Q: What does LAK on r²SCAN geometries give for a Zn atom (bonded to 4 O and 1 H; to 4 O without the defect; 1.78 Å from the defect) at an O vacancy holding one H (charge +1; as H on metal; the missing O was bonded to 4 Zn; nearest metals Zn at 1.7 Å, Zn at 2.0 Å, Zn at 2.2 Å, Zn at 2.7 Å and Zn at 3.2 Å) in amorphous Ga-Zn oxide (Ga:Zn = 1:2) (remark: such values missed their lab check; a learned potential made the glass)?
A: The electric quadrupole interaction constant C_Q(⁶⁷Zn) is 18.8 MHz.

Task: estimate the HSE06 on r²SCAN geometries result for a Zn atom (bonded to 4 O; 3.09 Å from the defect) at an O vacancy with one H 4.1 Å away (charge -1; as H on metal; the missing O was bonded to 1 In and 3 Zn; the metals nearest to the vacant site are In at 1.4 Å, Zn at 1.8 Å, Zn at 2.1 Å, Zn at 2.7 Å and Zn at 3.3 Å) in indium zinc oxide (amorphous, 1 In per 3 Zn) (remark: such values missed their lab check; a learned potential made the glass; it may ionize in a larger cell; metals trap two of the electrons, and in HSE06 such forms are almost never as stable as charge +1).
Answer: electric quadrupole interaction constant C_Q(⁶⁷Zn) -27.1 MHz

Q: What does LAK on r²SCAN geometries give for a Zn atom (bonded to 4 O; 3.60 Å from the defect) at an O vacancy holding one H (charge -1; as H on metal; the missing O was bonded to 4 Zn; nearest metals Zn at 1.6 Å, Zn at 1.8 Å, Zn at 1.8 Å, Zn at 2.3 Å and Zn at 3.1 Å) in a-In–Ga–Zn–O with cation ratio In:Ga:Zn = 1:3:6 (remark: such values missed their lab check; a learned potential made the glass; metals trap two of the electrons, and in HSE06 such forms are almost never as stable as charge +1; the sign means little, as η is near 1)?
A: The electric quadrupole interaction constant C_Q(⁶⁷Zn) is -27.4 MHz.

Q: What does r²SCAN with semicore states give for a Zn atom (bonded to 4 O at 1.87 to 2.21 Å) in amorphous Ga-Zn oxide (Ga:Zn = 1:1) (defect-free, quenched sample 7) (remark: such values missed their lab check; a learned potential made the glass)?
A: The electric quadrupole interaction constant C_Q(⁶⁷Zn) is 34.4 MHz.

Task: estimate the LAK on r²SCAN geometries result for a Zn atom (bonded to 4 O at 1.92 to 2.26 Å) in gallium zinc oxide (amorphous, 1 Ga per 5 Zn) (undefected host, quenched structure no. 6) (remark: such values missed their lab check; a learned potential made the glass).
Answer: electric quadrupole interaction constant C_Q(⁶⁷Zn) 34.2 MHz

Q: What does LAK on r²SCAN geometries give for a Zn atom (bonded to 5 O; 3.70 Å from the defect) at an O vacancy with one H 2.6 Å away (charge +1; as H on metal; the missing O was bonded to 1 In and 3 Zn; the metals nearest to the vacant site are Zn at 2.4 Å, Zn at 2.6 Å, Zn at 2.7 Å, In at 2.9 Å and Zn at 3.1 Å) in amorphous In-Zn oxide (In:Zn = 1:5) (remark: such values missed their lab check; a learned potential made the glass; includes a lasting rearrangement of the glass)?
A: The electric quadrupole interaction constant C_Q(⁶⁷Zn) is -21.7 MHz.

Task: estimate the LAK on r²SCAN geometries result for a Zn atom (bonded to 4 O at 1.93 to 2.13 Å) in amorphous In-Ga-Zn oxide (In:Ga:Zn = 1:1:4) (defect-free, quenched sample 6) (remark: such values missed their lab check; a learned potential made the glass).
Answer: electric quadrupole interaction constant C_Q(⁶⁷Zn) 29.4 MHz